First-principles data

[r2SCAN] tetragonal AgCdGaTe₃ (I4̄2d), (110) slab: γ_surf = 0.27 J m⁻²
[r2SCAN] hexagonal ScFeGe (P6̄2m), (112̄0) slab: γ_surf = 1.63 J m⁻²
[r2SCAN] HfZr (P-6m2), (11-21) surface: γ_surf = 2.12 J m⁻²
[r²SCAN+rVV10] half-Heusler HoPtSb, (310) slab: γ_surf = 1.59 J m⁻²